Computed values

GFN1-xTB (tight binding) predicts that Ga2AlAs3 (space group Imm2) (under uniaxial strain of +1.6% in the [010] direction, other dimensions fixed) has an energy difference ΔE with respect to the unstrained lattice of 1.826 meV per atom and a σ (uniaxial, tension positive) of 1.506 GPa.
GFN1-xTB (tight binding) predicts that ordered Sn0.875Si0.125 (space group P3m1) (biaxially strained by +1.5% in the (10-10) plane, cell otherwise fixed) has an energy difference ΔE with respect to the unstrained lattice of 5.730 meV per atom and an average of the two in-plane principal stresses (tension taken as positive) of 1.842 GPa.
non-SCC DFTB (tight binding) gives 4H-SiC (space group P63mc) (biaxially strained by -2.4% in the (0001) plane) an energy difference ΔE with respect to the unstrained lattice of 23.13 meV per atom and an average of the two in-plane principal stresses (tension taken as positive) of -15.75 GPa.
GGA-PBE predicts that HfZrSiGeO8 (space group I-4m2) (uniaxial strain ε = -1.5% along [110]) has an energy difference ΔE with respect to the unstrained lattice of 1.244 meV per atom and a σ (uniaxial, tension positive) of -2.148 GPa.
MACE-MPA-0 (machine-learned potential) gives ordered Si0.5Sn0.5 (space group Pmma) (uniaxial strain ε = -1% along [010]) an energy difference ΔE with respect to the unstrained lattice of 0.388 meV per atom and a σ (uniaxial, tension positive) of -0.459 GPa.
PBE+D3(BJ) gives In3GaTeSe3 (space group P3m1) (biaxially strained by +1.2% in the (0001) plane) an energy difference ΔE with respect to the unstrained lattice of 1.457 meV per atom and an average of the two in-plane principal stresses (tension taken as positive) of 0.790 GPa.
PET-OMat-S (machine-learned potential) gives BaCuGaP2 (space group I-4m2) (+2.25% shear, axes [100] and [001]) an energy difference ΔE with respect to the unstrained lattice of 0.695 meV per atom and a shearing stress (τ) of 0.463 GPa.
MACE-MPA-0 (machine-learned potential) predicts that alpha-FeF3 (+2.25% shear, axes [11-20] and [1-100]) has an energy difference ΔE with respect to the unstrained lattice of 1.070 meV per atom and a shearing stress (τ) of 1.054 GPa.
PET-OMat-S+D3(BJ) (machine-learned potential) predicts that 2H-WSSe (+1.8% shear, axes [0001] and [11-20]) has an energy difference ΔE with respect to the unstrained lattice of 0.277 meV per atom and a shearing stress (τ) of 0.269 GPa.
PBE+D3(BJ) predicts that Cs2NaAlCl6 (space group Fm-3m) (biaxially strained by -1% in the (001) plane) has an energy difference ΔE with respect to the unstrained lattice of 1.069 meV per atom and an average of the two in-plane principal stresses (tension taken as positive) of -0.530 GPa.
GGA-PBEsol gives In2GaAlSb4 (space group R3m) (biaxially strained by +3% in the (0001) plane) an energy difference ΔE with respect to the unstrained lattice of 16.10 meV per atom and an average of the two in-plane principal stresses (tension taken as positive) of 2.615 GPa.
PET-OMAD-S (machine-learned potential) gives Ga3PO7 (space group R3m) (biaxially strained by +3% in the (0001) plane) an energy difference ΔE with respect to the unstrained lattice of 14.00 meV per atom and an average of the two in-plane principal stresses (tension taken as positive) of 6.630 GPa.
r²SCAN predicts that SnSi4Ge11 (space group Pm) (+2% biaxial strain in the (010) plane, other dimensions held) has an energy difference ΔE with respect to the unstrained lattice of 9.795 meV per atom and an average of the two in-plane principal stresses (tension taken as positive) of 3.498 GPa.
SevenNet-0 (machine-learned potential) gives ordered Sc0.75In0.25N (space group C2/m) (biaxially strained by -1.5% in the (001) plane, cell otherwise fixed) an energy difference ΔE with respect to the unstrained lattice of 7.553 meV per atom and an average of the two in-plane principal stresses (tension taken as positive) of -7.059 GPa.
PBE+D3(BJ) predicts that In4Se3S (space group R3m) (-1.6% biaxial strain in the (0001) plane) (remark: doubtful) has an energy difference ΔE with respect to the unstrained lattice of 3.517 meV per atom.
rigid-ion Morse (force field) gives BaCaZr2O6 (space group Imm2) (+1.5% shear, axes [001] and [010]) an energy difference ΔE with respect to the unstrained lattice of 0.731 meV per atom and a shearing stress (τ) of 1.113 GPa.
DFT-LDA predicts that Cu5NiSn2 (space group Amm2) (biaxially strained by -3% in the (010) plane) (remark: doubtful) has an energy difference ΔE with respect to the unstrained lattice of 13.59 meV per atom.
GGA-PBE predicts that GaAl3O6 (space group R3) (+4.5% shear strain between [1-100] and [11-20]) has an energy difference ΔE with respect to the unstrained lattice of 7.709 meV per atom and a shearing stress (τ) of 6.033 GPa.
CHGNet 0.3.0+D3(BJ) (machine-learned potential) predicts that ordered In0.5Al0.5N (space group P3m1) (uniaxial strain ε = -0.75% along [0001]) has an energy difference ΔE with respect to the unstrained lattice of 0.435 meV per atom and a σ (uniaxial, tension positive) of -1.476 GPa.
GGA-PBE gives cubic AlN (space group F-43m) (biaxially strained by +1.6% in the (001) plane) an energy difference ΔE with respect to the unstrained lattice of 4.431 meV per atom and an average of the two in-plane principal stresses (tension taken as positive) of 4.065 GPa.
PET-OMAD-S (machine-learned potential) gives TaNbC (space group P3m1) (uniaxial strain ε = +1% along [1-100]) an energy difference ΔE with respect to the unstrained lattice of 1.259 meV per atom and a σ (uniaxial, tension positive) of 2.861 GPa.
PBE+D3(BJ) predicts that HfCl4 (space group P2/c) (uniaxial strain ε = -1% along [001]) has an energy difference ΔE with respect to the unstrained lattice of 0.525 meV per atom and a σ (uniaxial, tension positive) of -0.357 GPa.
GGA-PBEsol predicts that HfZr2TiO8 (space group C222) (biaxially strained by +2.4% in the (001) plane) has an energy difference ΔE with respect to the unstrained lattice of 8.318 meV per atom and an average of the two in-plane principal stresses (tension taken as positive) of 4.319 GPa.
GGA-PBE gives ordered Sn0.5Si0.5O2 (space group F222) (biaxially strained by -3% in the (001) plane) an energy difference ΔE with respect to the unstrained lattice of 6.884 meV per atom and an average of the two in-plane principal stresses (tension taken as positive) of -1.955 GPa.